| Crystal | Space group | Theory | Result |
|---|---|---|---|
| Rh4CuGa3 | R-3m | r2SCAN | plasma frequency 5.04 eV; RMS Fermi velocity 6.25 ×10⁵ m/s; resistivity–mean free path product (ρλ) 12.9 ×10⁻¹⁶ Ω m²; min. plasma freq. 4.50 eV; maximum plasma frequency 5.29 eV; best-axis ρλ 12.1 ×10⁻¹⁶ Ω m² |
| MgNi$_2$Al | Fm$\bar{3}$m | r2SCAN | plasma frequency 6.92 eV; RMS Fermi velocity 6.59 ×10⁵ m/s; resistivity–mean free path product (ρλ) 6.99 ×10⁻¹⁶ Ω m² |